Calculated properties

* tetragonal lanthanum orthovanadate in I4₁/amd: the study of doping limits (r2SCAN, against HSE06's band edges) n-type doping limit below the conduction-band bottom -0.88 eV
* (112) orthorhombic Zr₆C₂O surface in Pnnm: r2SCAN work function 3.42 eV
* Gd3Pt5 in P-62m, (10-10) surface: r2SCAN+rVV10 surface energy 1.75 J/m²
* (103) tetragonal CuAlSnSe₄ surface in I4̄: r2SCAN (remark: may be polar) surface energy 0.54 J/m²